When CH3OH(a) → CH3(a) + OH(a) on Ir(111) precovered with 2.9 × 10¹⁴ CH2CHCH2/cm² (1.03 nm² cell) is calculated with RPBE//rev-vdW-DF2 (remark: the program warned about an electronic state; a lower path, on which other bonds change too, may exist), the Ea,rev (from separately adsorbed products) is 1.99 eV and the ETS − E(gas-phase reactant) is 2.60 eV.
When an In atom (neighbours O at 2.13, 2.18, 2.19, 2.20 and 2.60 Å; nearest metal Zn at 3.06 Å; 2.04 Å from the defect) with the most spin in its sphere at an O vacancy with one H 2.4 Å away (charge 0; as H on metal; the missing O was bonded to 2 In, 1 Ga and 1 Zn; the metals nearest to the vacant site are In at 2.0 Å, In at 2.0 Å, In at 2.6 Å, In at 3.3 Å and Ga at 3.5 Å) in amorphous In-Ga-Zn oxide (In:Ga:Zn = 5:1:3) is calculated with r2SCAN (remark: a learned potential made the glass; the structure isn't a minimum in HSE06; it may ionize in a larger cell; this form is never the stable one in HSE06), the l = 0 component of the spin population in the atom's PAW augmentation sphere is 0.090 electrons, the p-orbital spin population in the atom's PAW sphere is 0.043 electrons and the on-site d spin population (PAW sphere) is 0.006 electrons.